Simulation summary

* CuAlTe2 in Pmn21: PBEsol Debye temperature ΘD from the average sound velocity 232.0 K; vs measured: CuAlTe2 (chalcopyrite, I-42d): Debye temperature = 303 K
* Y3Co3Ge in Cmcm: r2SCAN Debye temperature ΘD from the average sound velocity 271.3 K
* Y2S3 in P21/m: PBEsol Debye temperature ΘD from the average sound velocity 320.2 K
* Mg3STe2 in Imm2: r2SCAN Debye temperature ΘD from the average sound velocity 235.9 K
* TiAg in I41/amd: EAM (force field) Debye temperature ΘD from the average sound velocity 263.0 K
* MoPtGe in Pnma: PBEsol Debye temperature ΘD from the average sound velocity 324.6 K
* Ag2CaBr4 in C2/m: GFN1-xTB (tight binding) Debye temperature ΘD from the average sound velocity 157.4 K
* K4Na2SbBi in P-6m2: r2SCAN Debye temperature ΘD from the average sound velocity 183.6 K
* BaCaMo2O8 in I-4: PBEsol Debye temperature ΘD from the average sound velocity 330.5 K
* SrPtCuZn in R3m: HSE06 Debye temperature ΘD from the average sound velocity 216.0 K
* SrGeF6 in R-3m: r2SCAN Debye temperature ΘD from the average sound velocity 354.5 K
* Cd2LaPt in Cmcm: PBEsol Debye temperature ΘD from the average sound velocity 215.2 K
* Ca3SeO6 in R-3: WC Debye temperature ΘD from the average sound velocity 524.9 K
* BeGa2SiN4 in I-42m: r2SCAN Debye temperature ΘD from the average sound velocity 819.7 K
* Li2CdSnS4 in I-42m: PBEsol Debye temperature ΘD from the average sound velocity 253.3 K
* CsRbLi4As2 in Pmm2: SG4 Debye temperature ΘD from the average sound velocity 216.8 K
* U3Si in I4/mmm: MACE-MPA-0 (machine-learned potential) Debye temperature ΘD from the average sound velocity 219.0 K
* NbSi2 in Cmcm: PBEsol Debye temperature ΘD from the average sound velocity 537.4 K; vs measured: NbSi2 (P6222): Debye temperature = 608 K (calorimetric, low-temperature specific heat)
* HfIrAu in Cmcm: r2SCAN Debye temperature ΘD from the average sound velocity 240.0 K
* LiTlO in Pmmn: PBEsol Debye temperature ΘD from the average sound velocity 167.0 K
* MoPtAu in Cmmm, on the lattice of MoPdPt: r2SCAN Debye temperature ΘD from the average sound velocity 329.5 K
* MoNi3 in P63/mmc: PET-OMat-S (machine-learned potential) Debye temperature ΘD from the average sound velocity 438.7 K
* CrCo2 in Pnma: PBEsol Debye temperature ΘD from the average sound velocity 635.3 K
* Pd6Cu2Zn in Fmmm: PBEsol Debye temperature ΘD from the average sound velocity 323.2 K